Computed values

monoclinic CaInF5 in C2/c, Sn incorporated on the In sublattice, optimal growth conditions for forming the defect; r2SCAN with HSE06 band edges; formation energy with Fermi level in mid gap -0.90 eV
cubic Po in Pm-3m, (210) slab, top layer half a layer of Po, then Po; r2SCAN+rVV10; work function 4.58 eV
SmCuP2 in I4/mmm, (101) surface, ending in P over P and Cu; r2SCAN meta-GGA; work function 5.01 eV
6H-perovskite Ba3MgSb2O9, Mg vacancy; r2SCAN with HSE06 band edges; zero phonon line (electron capture at charge -1) 3.71 eV; relaxation energy (electron capture at charge -1) 1.34 eV; mean phonon energy (electron capture at charge -1) 48 meV; lower bound on the Huang Rhys factor (electron capture at charge -1) 27.7; classical barrier to nonradiative capture (electron capture at charge -1) 1.05 eV; emission peak if radiative (electron capture at charge -1) 2.37 eV
brannerite-type ZnV2O6, Al incorporated on the Zn sublattice, optimal growth conditions for forming the defect; r2SCAN with HSE06 band edges (remark: further charges may be stable); formation energy with Fermi level at valence band top (charge +1) -2.09 eV
Sc2ZrN in Immm, (101) surface, ending in Sc over ZrN; r2SCAN meta-GGA; work function 2.86 eV
orthorhombic Zr2WO4(PO4)2, interstitial Zr; r2SCAN with HSE06 band edges (remark: further charges may be stable); zero phonon line (hole capture at charge +3) 3.23 eV; relaxation energy (hole capture at charge +3) 1.10 eV; mean phonon energy (hole capture at charge +3) 74 meV; lower bound on the Huang Rhys factor (hole capture at charge +3) 15.0; classical barrier to nonradiative capture (hole capture at charge +3) 1.02 eV; emission peak if radiative (hole capture at charge +3) 2.13 eV
monoclinic Bi6ZnO7(PO4)2 in C2, Bi vacancy, 4c position, (x, y, z) = (0.07, 1.01, 0.92); r2SCAN with HSE06 band edges (remark: further charges may be stable); zero phonon line (electron capture at charge +1) 2.53 eV; relaxation energy (electron capture at charge +1) 1.71 eV; mean phonon energy (electron capture at charge +1) 74 meV; classical barrier to nonradiative capture (electron capture at charge +1) 0.10 eV
orthorhombic Ba2BiSb2 in Immm, (011) slab, top layer Sb, then Ba; r2SCAN+rVV10; surface energy 0.47 J/m²
tetragonal Cu2InAlSe4 in I-42m, Sn incorporated on the In sublattice; DD-RSH-CAM; transition level above valence band (+1/0) 1.18 eV; transition level below conduction band (+1/0) 0.51 eV; transition level above valence band (0/-1) 1.52 eV; transition level below conduction band (0/-1) 0.17 eV
tetragonal MgZnS2 in P-4m2, F incorporated on the S sublattice, optimal growth conditions for forming the defect; r2SCAN with HSE06 band edges; formation energy with Fermi level at valence band top (charge +1) -1.04 eV; formation energy with Fermi level at valence band top (charge -1) 5.00 eV
triclinic SrGeO3 in P-1, Li incorporated on the Sr sublattice, on the 2i (0.42, 0.84, 0.99) site; r2SCAN with HSE06 band edges (remark: further charges may be stable); emission width at 300 K (electron capture at charge 0) 0.69 eV
Ga2SbSe4 in P4/nnc, interstitial H, in the growth that favours it most; r2SCAN+rVV10 with HSE06 band edges; formation energy with Fermi level in mid gap 1.51 eV
rutile TaO2 in P42/mnm, (110) slab, top layer O, then Ta2O2; r2SCAN meta-GGA; outer atoms move out from slab middle (O) -0.04 Å
Ba3In4O9 in R32, (10-11) surface, ending in 2 O over Ba; r2SCAN meta-GGA; empty surface states below conduction bottom 0.12 eV; tensile surface stress averaged over directions 0.9 N/m
tetragonal MgBeSn2As4 in I-4, antisite Mg on the Be sublattice, optimal growth conditions for forming the defect; r2SCAN+rVV10 with HSE06 band edges; formation energy with Fermi level at valence band top (charge 0) 0.08 eV; formation energy with Fermi level at valence band top (charge -2) 3.50 eV